DFT results

crystal & case & theory & remark & change in the vacuum level from the unmodified surface, with potentials aligned deep in the slab [eV] \\
\hline
initially bare α-quartz SiO2(0001), closed by siloxane bridges, after adsorbing 7.0 HBr per nm² & 1.44 nm² cell & r2SCAN+rVV10 & a rebuilt layer, which a real surface needn't reach & 0.95 \\
AlN(10-10), with one F on each top Al and one H on each top N, after replacing 6.5 N per nm² by 3 F each & 0.93 nm² slab cell & rev-vdW-DF2//r2SCAN+rVV10 & a rebuilt layer, which a real surface needn't reach & -0.56 \\
4H-SiC(0001), with one H on each top Si atom, after replacing 9.2 H per nm² by F & 0.98 nm² slab cell & rev-vdW-DF2//r2SCAN+rVV10 & a rebuilt layer, which a real surface needn't reach; on the hexagonally stacked one of this polytype's two terraces; r2SCAN+rVV10 missed its lab check on level shifts & 1.57 \\
Si(100)-(2×1) with one OH and one H on each dimer, all OH on the same side of the dimer row, after replacing 3.4 OH per nm² by F & 1.18 nm² slab cell & HSE06//r2SCAN+rVV10 & r2SCAN+rVV10 missed its lab check on level shifts & 1.06 \\
bare GaAs(110) following chlorine adsorption, 3.0 × 10¹⁴ cm⁻² Cl added & 1.35 nm² slab cell & HSE06//r2SCAN+rVV10 & a rebuilt layer, which a real surface needn't reach; r2SCAN+rVV10 missed its lab check on level shifts & 0.66 \\
fluorinated wz-ZnO(0001) (initially 5.6 μ-F/nm²) with 3.7 O/nm² replaced at 2 F per O & 1.08 nm² slab cell & HSE06//r2SCAN+rVV10 & the polar slab has an unscreened field & 0.75 \\
initially bare diamond(100), with symmetric dimers (2×1), after adsorbing 2.0 H per nm² & 1.01 nm² cell & r2SCAN+rVV10 & r2SCAN+rVV10's magnetism here may be an artefact; this method missed its lab check on level shifts & -0.37 \\
initially bare bixbyite In2O3(111), after adsorbing 5.1 HBr per nm² & 1.78 nm² cell & RPBE//r2SCAN+rVV10 & a rebuilt layer, which a real surface needn't reach & 1.18 \\